DFT results

KCN5O2 (Cc)
functional: SevenNet-0 (machine-learned potential)
shear modulus (VRH average): 3.84 GPa
VRH-averaged elastic modulus E: 10.19 GPa
ν (Hill average): 0.326
longitudinal acoustic velocity (polycrystalline average): 2.880 km/s
vt (polycrystal): 1.465 km/s
elastic-constant Debye temperature TD: 194.9 K

hexagonal In3CuNiPdY3 (P-6, no. 174)
functional: SevenNet-0 (machine-learned potential)
shear modulus (VRH average): 14.27 GPa
VRH-averaged elastic modulus E: 40.44 GPa
elastic stiffness coefficient c11: 106.7 GPa
elastic stiffness coefficient c12: 75.97 GPa
elastic stiffness coefficient c13: 74.43 GPa
elastic stiffness coefficient c33: 82.70 GPa

PdAu5Ag4 (Cmmm)
functional: PET-OMat-S (machine-learned potential)
shear modulus (VRH average): 24.36 GPa
VRH-averaged elastic modulus E: 68.32 GPa
ν (Hill average): 0.402
longitudinal acoustic velocity (polycrystalline average): 3.211 km/s
vt (polycrystal): 1.299 km/s
elastic-constant Debye temperature TD: 168.7 K

orthorhombic Au5PtCoFe (Pmm2, no. 25)
functional: PET-OMat-S (machine-learned potential)
shear modulus (VRH average): 28.22 GPa
VRH-averaged elastic modulus E: 79.60 GPa
ν (Hill average): 0.410
longitudinal acoustic velocity (polycrystalline average): 3.346 km/s
vt (polycrystal): 1.304 km/s
elastic-constant Debye temperature TD: 174.0 K

tetragonal PdCaCl4 (I4/mcm, no. 140)
functional: MACE-MPA-0 (machine-learned potential)
shear modulus (VRH average): 13.13 GPa
VRH-averaged elastic modulus E: 35.17 GPa
elastic stiffness coefficient c11: 45.19 GPa
elastic stiffness coefficient c12: 34.78 GPa
elastic stiffness coefficient c13: 24.41 GPa
elastic stiffness coefficient c33: 73.96 GPa

NiAs-type MgS (P63/mmc)
functional: PET-OMAD-S (machine-learned potential)
shear modulus (VRH average): 42.38 GPa
VRH-averaged elastic modulus E: 105.0 GPa
total-energy difference E − E_P63mc: -48.34 meV/atom
ν (Hill average): 0.239
longitudinal acoustic velocity (polycrystalline average): 6.795 km/s
vt (polycrystal): 3.981 km/s

tetragonal PtAg3Co3Rh (P-4m2, no. 115)
functional: MACE-MPA-0 (machine-learned potential)
shear modulus (VRH average): 40.46 GPa
VRH-averaged elastic modulus E: 111.1 GPa
elastic stiffness coefficient c11: 163.7 GPa
elastic stiffness coefficient c12: 143.7 GPa
elastic stiffness coefficient c13: 124.2 GPa
elastic stiffness coefficient c33: 196.4 GPa

orthorhombic Pt5Fe (Cmmm, no. 65)
functional: EAM (force field)
shear modulus (VRH average): 75.29 GPa
VRH-averaged elastic modulus E: 207.4 GPa
ν (Hill average): 0.378
longitudinal acoustic velocity (polycrystalline average): 4.375 km/s
vt (polycrystal): 1.941 km/s
elastic-constant Debye temperature TD: 268.8 K

orthorhombic Pb4SSe2Te (Imma, no. 74), Imma site ordering, fraction of unlike pairs = 62%
functional: GFN1-xTB (tight binding)
shear modulus (VRH average): 48.52 GPa
VRH-averaged elastic modulus E: 125.4 GPa
highest zone-center phonon frequency of the computed cell: 221.8 1/cm
relative energy vs. P2/m ordering: 36.59 meV/atom
ν (Hill average): 0.292
longitudinal acoustic velocity (polycrystalline average): 4.291 km/s

CrPt2 (Cm)
functional: MACE-MPA-0 (machine-learned potential)
shear modulus (VRH average): 66.80 GPa
VRH-averaged elastic modulus E: 174.6 GPa
ν (Hill average): 0.307
longitudinal acoustic velocity (polycrystalline average): 3.807 km/s
vt (polycrystal): 2.011 km/s
elastic-constant Debye temperature TD: 272.5 K

orthorhombic PtMg2Sr (Cmcm, no. 63)
functional: PET-OMat-S (machine-learned potential)
shear modulus (VRH average): 22.07 GPa
VRH-averaged elastic modulus E: 56.03 GPa
ν (Hill average): 0.269
longitudinal acoustic velocity (polycrystalline average): 3.580 km/s
vt (polycrystal): 2.012 km/s
elastic-constant Debye temperature TD: 227.3 K

tetragonal Pt3Co3FeMn (P4mm, no. 99)
functional: MACE-MPA-0 (machine-learned potential)
shear modulus (VRH average): 88.28 GPa
VRH-averaged elastic modulus E: 231.5 GPa
elastic stiffness coefficient c11: 282.4 GPa
elastic stiffness coefficient c12: 166.3 GPa
elastic stiffness coefficient c13: 168.1 GPa
elastic stiffness coefficient c33: 267.6 GPa

tetragonal Al2PdRhFe2Hf2 (P-4m2, no. 115)
functional: PET-OMat-S (machine-learned potential)
shear modulus (VRH average): 70.30 GPa
VRH-averaged elastic modulus E: 186.0 GPa
elastic stiffness coefficient c11: 274.5 GPa
elastic stiffness coefficient c12: 111.6 GPa
elastic stiffness coefficient c13: 140.0 GPa
elastic stiffness coefficient c33: 244.6 GPa

trigonal Ir2PdSi2 (P-3m1, no. 164)
functional: PET-OMat-S (machine-learned potential)
shear modulus (VRH average): 50.66 GPa
VRH-averaged elastic modulus E: 140.4 GPa
elastic stiffness coefficient c11: 308.1 GPa
elastic stiffness coefficient c12: 187.2 GPa
elastic stiffness coefficient c13: 159.0 GPa
elastic stiffness coefficient c33: 238.4 GPa

tetragonal RuV5Si2 (P-4m2, no. 115)
functional: PET-OMat-S (machine-learned potential)
shear modulus (VRH average): 106.5 GPa
VRH-averaged elastic modulus E: 271.8 GPa
elastic stiffness coefficient c11: 325.1 GPa
elastic stiffness coefficient c12: 157.8 GPa
elastic stiffness coefficient c13: 109.1 GPa
elastic stiffness coefficient c33: 420.0 GPa

hexagonal Rh2B3 (P6_3/mmc, no. 194)
functional: MACE-MPA-0 (machine-learned potential)
remark: doubtful: it relaxed to a cell whose proportions differ from the given one's by over 8%
shear modulus (VRH average): 92.55 GPa
VRH-averaged elastic modulus E: 245.2 GPa
elastic stiffness coefficient c11: 282.8 GPa
elastic stiffness coefficient c12: 150.2 GPa
elastic stiffness coefficient c13: 198.1 GPa
elastic stiffness coefficient c33: 590.9 GPa

orthorhombic GaIn4P4Sb (Imm2, no. 44)
functional: GAM
shear modulus (VRH average): 32.00 GPa
VRH-averaged elastic modulus E: 79.75 GPa
ν (Hill average): 0.246
empirical Vickers hardness estimate: 4.833 GPa
longitudinal acoustic velocity (polycrystalline average): 4.484 km/s
vt (polycrystal): 2.603 km/s

cubic FeGa (Pm-3m, no. 221)
functional: MACE-MPA-0 (machine-learned potential)
shear modulus (VRH average): 29.40 GPa
VRH-averaged elastic modulus E: 81.13 GPa
elastic stiffness coefficient c11: 118.1 GPa
elastic stiffness coefficient c12: 111.4 GPa
elastic stiffness coefficient c13: 111.9 GPa
elastic stiffness coefficient c33: 111.4 GPa

tetragonal Au2Ni5Sb (I4/mmm, no. 139)
functional: MACE-MPA-0 (machine-learned potential)
shear modulus (VRH average): 51.43 GPa
VRH-averaged elastic modulus E: 139.2 GPa
elastic stiffness coefficient c11: 210.3 GPa
elastic stiffness coefficient c12: 128.6 GPa
elastic stiffness coefficient c13: 139.3 GPa
elastic stiffness coefficient c33: 191.1 GPa

cubic AuPt4Tb (F-43m, no. 216)
functional: PET-OMat-S (machine-learned potential)
shear modulus (VRH average): 59.29 GPa
VRH-averaged elastic modulus E: 159.7 GPa
elastic stiffness coefficient c11: 235.8 GPa
elastic stiffness coefficient c12: 141.8 GPa
elastic stiffness coefficient c44: 69.28 GPa
ν (Hill average): 0.346

monoclinic Au5Co (C2/m, no. 12)
functional: PET-OMat-S (machine-learned potential)
shear modulus (VRH average): 20.27 GPa
VRH-averaged elastic modulus E: 57.90 GPa
ν (Hill average): 0.428
longitudinal acoustic velocity (polycrystalline average): 3.074 km/s
vt (polycrystal): 1.091 km/s
elastic-constant Debye temperature TD: 143.7 K

trigonal SnGa2Co2 (P-3m1, no. 164)
functional: PET-OMat-S (machine-learned potential)
shear modulus (VRH average): 49.50 GPa
VRH-averaged elastic modulus E: 130.9 GPa
elastic stiffness coefficient c11: 189.4 GPa
elastic stiffness coefficient c12: 91.32 GPa
elastic stiffness coefficient c13: 74.20 GPa
elastic stiffness coefficient c33: 248.7 GPa

orthorhombic NiCoZr (Cmcm, no. 63)
functional: MACE-MPA-0 (machine-learned potential)
shear modulus (VRH average): 54.84 GPa
VRH-averaged elastic modulus E: 147.6 GPa
ν (Hill average): 0.345
longitudinal acoustic velocity (polycrystalline average): 5.398 km/s
vt (polycrystal): 2.623 km/s
elastic-constant Debye temperature TD: 359.8 K

monoclinic BiYNa2Te4 (P2/m, no. 10)
functional: MACE-MPA-0 (machine-learned potential)
shear modulus (VRH average): 16.16 GPa
VRH-averaged elastic modulus E: 40.02 GPa
ν (Hill average): 0.238
longitudinal acoustic velocity (polycrystalline average): 2.957 km/s
vt (polycrystal): 1.734 km/s
elastic-constant Debye temperature TD: 178.5 K

tetragonal Zn2CdNi2Se5 (I-4m2, no. 119)
functional: PET-OMat-S (machine-learned potential)
shear modulus (VRH average): 16.52 GPa
VRH-averaged elastic modulus E: 45.48 GPa
elastic stiffness coefficient c11: 97.89 GPa
elastic stiffness coefficient c12: 39.57 GPa
elastic stiffness coefficient c13: 52.06 GPa
elastic stiffness coefficient c33: 73.18 GPa

triclinic Zn3STe2 (P1, no. 1)
functional: PET-OMat-S (machine-learned potential)
shear modulus (VRH average): 26.38 GPa
VRH-averaged elastic modulus E: 67.63 GPa
highest zone-center phonon frequency of the computed cell: 279.6 1/cm
relative energy vs. C222 ordering: -5.497 meV/atom
ν (Hill average): 0.282
longitudinal acoustic velocity (polycrystalline average): 3.919 km/s

cubic ZnLi2Si (F-43m, no. 216)
functional: vdW-DF-cx
shear modulus (VRH average): 46.05 GPa
VRH-averaged elastic modulus E: 106.7 GPa
elastic stiffness coefficient c11: 89.93 GPa
elastic stiffness coefficient c12: 33.24 GPa
elastic stiffness coefficient c44: 63.76 GPa
ν (Hill average): 0.159

trigonal Zn2TlRbAs2 (P-3m1, no. 164), lattice fixed to that of RbTlZn2Sb2
functional: PBEsol
shear modulus (VRH average): 14.11 GPa
VRH-averaged elastic modulus E: 32.77 GPa
elastic stiffness coefficient c11: 46.81 GPa
elastic stiffness coefficient c12: 6.45 GPa
elastic stiffness coefficient c13: 6.56 GPa
elastic stiffness coefficient c33: 21.43 GPa

monoclinic CdMg2Cl6 (C2/m, no. 12)
functional: PET-OMat-S+D3(BJ) (machine-learned potential)
shear modulus (VRH average): 12.28 GPa
VRH-averaged elastic modulus E: 31.29 GPa
ν (Hill average): 0.274

rhombohedral Sc4Sr3O9 (R3, no. 146)
functional: SevenNet-0+D3(BJ) (machine-learned potential)
shear modulus (VRH average): 60.61 GPa
VRH-averaged elastic modulus E: 157.6 GPa
elastic stiffness coefficient c11: 230.9 GPa
elastic stiffness coefficient c12: 101.8 GPa
elastic stiffness coefficient c13: 67.42 GPa
elastic stiffness coefficient c33: 249.4 GPa

orthorhombic ScSCl (Pmmn, no. 59)
functional: rev-vdW-DF2
shear modulus (VRH average): 21.93 GPa
VRH-averaged elastic modulus E: 53.61 GPa
ν (Hill average): 0.222

monoclinic Rh7Cr3 (C2/m, no. 12)
functional: SevenNet-0 (machine-learned potential)
remark: not the ground state
shear modulus (VRH average): 51.25 GPa
VRH-averaged elastic modulus E: 143.7 GPa
ν (Hill average): 0.402
longitudinal acoustic velocity (polycrystalline average): 5.409 km/s
vt (polycrystal): 2.192 km/s
elastic-constant Debye temperature TD: 309.2 K